DFT results

When orthorhombic GaAl2B2As5 (#44) (-1% uniaxial strain along [100]) is calculated with PBEsol (remark: without LO-TO splitting), the highest phonon wavenumber at q = 0 (without LO–TO splitting) is 609 1/cm.